Simulation summary

Q: What does r2SCAN molecular dynamics give for the recoil ejection of OH from the surface of hydroxylated monoclinic HfO2(001), with 7.6 bridging OH per nm² (1.06 nm² cell, 0 K, one simulation of a 7.952 eV kick along the outward normal to the whole OH unit, which is anchored by 2 O-Hf bonds and whose O sits 0.51 Å below the top atom)?
A: The peak restoring force on the OH group is 3.24 eV/Å, the height gain of the OH at peak restoring force is 0.80 angstrom, the polar ejection angle θ of OH at the moment of escape is 16 deg, the tangential translational energy of the OH fragment as it breaks free of the surface is 0.13 eV, the internal kinetic energy of OH at the moment of escape is 0.06 eV and the kinetic energy of the substrate when the OH group clears the surface is 0.52 eV.